At the PBE+D2 level, L12 ScAl3 (at 10 GPa) shows a density of electronic states g(E) within roughly 0.2 eV on either side of the Fermi level of 0.278 states/eV per atom and an average vF of 8.120 10⁵ m/s.